First-principles data

heavily doped SiGe (F-43m) with 3.12% substitution of Si by V ([V] = 7.3×10²⁰ cm⁻³), ordered-alloy model without spin-orbit coupling, periodic arrangement of neutral dopant atoms, undoped bulk r2SCAN cell dimensions; TASK on r²SCAN geometries (remark: not checked against measurements); mean position of the majority-spin V d level within the valence band, referenced to E_v -0.45 eV; bottom of the majority-spin V d level in the valence band (above the valence band edge) -0.76 eV; top of the V d level in the VB, majority spin, relative to the VBM -0.22 eV; percentage filling of the majority-spin V-d level within the valence band 99 %; share on V of the majority-spin V d level in the valence band 66 %